crystal	space group	case	functional	remark	substitutional energy [eV]
Mg3Rh2Y3Zn	P31m, trigonal	Hf incorporated on the Y sublattice, substituted fraction x = 1/9	r²SCAN+SOC	doubtful: it includes the strain energy of another functional's geometry	0.6
ordered Hg0.25Zn0.75Te	Pmm2, orthorhombic	Br incorporated on the Te sublattice (next to 2 Hg and 2 Zn), substituted fraction x = 1/16	HSE06	doubtful: it includes the strain energy of another functional's geometry	0.9
D019 AlTi3	-	Rh incorporated on the Ti sublattice, substituted fraction x = 1/18	rev-vdW-DF2	doubtful: it includes the strain energy of another functional's geometry	-0.6
CsK2ScP2O8	P-3m1	Ca substituting for K, 1 in 4	r²SCAN+D3(BJ)-ATM	-	1.2
Hf5Ru3	P4/mmm, tetragonal	Au incorporated on the Ru sublattice (site 1 of 2), substituted fraction x = 1/12	r2SCAN	-	0.6
CuPd2	I4/mmm, tetragonal	Zn incorporated on the Cu sublattice, substituted fraction x = 1/9	PET-OMat-S (machine-learned potential)	-	-1.1
CCoPtY2	P4/mmm, tetragonal	Cu incorporated on the Co sublattice, substituted fraction x = 1/6	MACE-MPA-0 (machine-learned potential)	-	1.2
MgMo3S4	P-1	Ca substituting for Mg, 1 in 4	r²SCAN-L	doubtful: it includes the strain energy of another functional's geometry	-1.3